First-principles data

r2SCAN predicts that Al at the (21-31) twin boundary in hcp Ru (substituting on the most compressed Ru site, one solute atom per 0.93 nm²) (remark: this method missed its lab check) has a ΔE_seg (bulk Ru substitutional reference, negative = exothermic segregation) of -0.21 eV.